DFT results

Crystal; Case; Functional; Effective mass of electrons [mₑ]; experiment
rutile SnO2; under biaxial strain of +0.75% in the (110) plane; r2SCAN; 0.21; unstrained SnO2 (rutile, P42/mnm): electron mass = 0.24 m_e